Computed values

When HfO8Ti2V (No. 47) (uniaxial strain ε = -1% along [001]) is calculated with GGA-PBE (remark: doubtful: the average over energy may be far from the value at the Fermi level itself, and can even change the other way), the DOS near EF (about ±0.4 eV) is 0.241 states/eV per atom.

We ran r²SCAN on BiCsO8Re2 (No. 164) (+3% (0001) biaxial strain) and found that its DOS near EF (about ±0.4 eV) is 0.523 states/eV per atom and its mean biaxial stress (tension positive) is 1.437 GPa.

We ran PBE+D3(BJ) on NbS4Se4TaW2 (No. 187) (+1.6% (0001) biaxial strain) and found that its DOS near EF (about ±0.4 eV) is 0.413 states/eV per atom, its energy relative to the unstrained structure is 7.205 meV atom⁻¹ and its mean biaxial stress (tension positive) is 3.707 GPa.

When Bi2La3O9Ti (No. 65) is calculated with DFT-LDA, the DOS near EF (about ±0.4 eV) is 0.882 states/eV per atom.